Computed values

Calculations on Y5ScPt3Pd3 (space group Imm2) with hybrid DFT (HSE06) (remark: doubtful: it includes the strain energy of another functional's geometry) yield a formation energy of -1.20 eV/atom.
Calculations on CdInN (space group P4/nmm) with r2SCAN+rVV10 yield a formation energy of 0.33 eV/atom.
With PET-OMAD-S+D3(BJ) (machine-learned potential), we obtain for Bi2Sb2S3 (space group R-3m) a formation energy of -0.35 eV/atom.
With mBEEF, we obtain for MoCu3 (space group Pmmm) (remark: doubtful: it includes the strain energy of another functional's geometry) a formation energy of 0.25 eV/atom.
Calculations on TiPt3Ag2 (space group Cmmm) with rev-vdW-DF2 (remark: doubtful: it includes the strain energy of another functional's geometry) yield a formation energy of -0.41 eV/atom.
Calculations on ordered NiS0.5Se0.5 (space group I-4m2) with PET-OMat-S (machine-learned potential) yield a formation energy of -0.24 eV/atom.
With DFT (PBEsol), we obtain for Nb5Ta (space group P-62m) a formation energy of 0.30 eV/atom.
With revTPSS, we obtain for Ca2AgSbS4 (space group Imma) (62% unlike-species pairs, Imma ordering) (remark: doubtful: it includes the strain energy of another functional's geometry) a formation energy of -1.14 eV/atom.
With MS-B86bl, we obtain for TaPd8 (space group I4/mmm) a formation energy of -0.34 eV/atom.
Calculations on AgCuBrI (space group P3m1) with WC (remark: doubtful: it includes the strain energy of another functional's geometry) yield a formation energy of -0.31 eV/atom.
With DFT (PBEsol), we obtain for Cs3TaS4 (space group I-42m) a formation energy of -1.20 eV/atom.
Calculations on CsLiLaRuO6 (space group F-43m) with RPA@r2SCAN yield a formation energy of -1.61 eV/atom.